{"compound": "NbCrS₄", "space_group": "Cmmm, orthorhombic", "system": "-0.75% biaxial strain in the (001) plane", "method": "DFT (PBEsol)", "longest center-to-vertex distance in the Cr coordination polyhedron [Å]": 2.332, "lattice strain perpendicular to the (001) planes [%]": 0.643}
{"compound": "Cr₂NbSi₆", "space_group": "C222, orthorhombic", "system": "+2% biaxial strain in the (001) plane", "method": "DFT (PBE)", "longest center-to-vertex distance in the Cr coordination polyhedron [Å]": 2.734, "lattice strain perpendicular to the (001) planes [%]": -0.905}
{"compound": "PdCrO2", "space_group": "C2/m", "system": "+1.5% uniaxial strain along [010]", "method": "DFT (PBE)", "longest center-to-vertex distance in the Cr coordination polyhedron [Å]": 1.989, "mean transverse normal strain [%]": -0.353}
{"compound": "ZrTiCrN₃", "space_group": "Imm2, orthorhombic", "system": "+0.5% biaxial strain in the (001) plane", "method": "DFT (PBE)", "longest center-to-vertex distance in the Cr coordination polyhedron [Å]": 2.209, "lattice strain perpendicular to the (001) planes [%]": -0.382}
{"compound": "V₂MnCrO₈", "space_group": "C2/m, monoclinic", "system": "+0.5% biaxial strain in the (001) plane", "method": "DFT-LDA", "longest center-to-vertex distance in the Cr coordination polyhedron [Å]": 1.948, "lattice strain perpendicular to the (001) planes [%]": -0.541}
{"compound": "Ta₃CrV₂C₆", "space_group": "C2/m, monoclinic", "system": "+0.8% biaxial strain in the (100) plane", "method": "DFT (PBEsol)", "longest center-to-vertex distance in the Cr coordination polyhedron [Å]": 2.116, "lattice strain perpendicular to the (100) planes [%]": -0.448}
{"compound": "Fe₇Cr₅Y", "space_group": "Imm2, orthorhombic", "system": "-1% biaxial strain in the (001) plane", "method": "DFT (PBEsol)", "longest center-to-vertex distance in the Cr coordination polyhedron [Å]": 2.593, "lattice strain perpendicular to the (001) planes [%]": 0.712}